First-principles data

crystal; space group; method; density of states at the Fermi energy [per eV per atom]
TaMnIr2; I4/mmm; DFT (r2SCAN); 0.26
TaNiPt4; Cmmm, no. 65; DFT (r2SCAN); 0.68
Heusler Ni2HfAl; Fm-3m, no. 225; DFT (r2SCAN); 0.67
YScIr2; P4/mmm, no. 123; DFT (r2SCAN); 0.29